First-principles data

## SnZrO3 (P4mm, no. 99)
DFT (LDA) results
mean electron effective mass: 0.35 m_e

## Fe7Ni (Cmmm, no. 65)
vdW-DF-C09 results
density of states within about 0.2 eV of the Fermi level: 1.002 states/eV per atom
spin polarisation near the Fermi level: 19.88 %
largest spin moment on one atom: 2.332 μB